formula, symmetry, method, ΔEf [eV atom⁻¹]
Cs₁₃Pd₅C₁₂, R3̄, r2SCAN meta-GGA, 0.04
Sc₄Si₃, I4̄3d, r2SCAN meta-GGA, -0.77
CaPd₂Ga₂, Fddd, r2SCAN meta-GGA, -0.73
K4Si5O12, I-4, r2SCAN meta-GGA, -2.72
Ag₈PbMg₁₆CdGa₆S₃₂, P4̄2m, r2SCANh, -1.12
KIr4GaAl2Ge, P4/nmm, r2SCAN+rVV10, -0.62
BaLa3Ru7IrB8, P-1, r2SCAN meta-GGA, -0.55
Pb5Sn5Se9S, Pmc21, vdW-DF3-opt2, -0.50
NiHf₃₁O₆₄, Cm, r2SCAN meta-GGA, -3.65
Be₆Al₂O₉, P3̄1m, r2SCAN meta-GGA, -3.02
Zr₄SiN₂, Cmcm, r2SCAN meta-GGA, -1.42
Ba₃V₆O₁₇(O₂), P1, r2SCAN meta-GGA, -2.70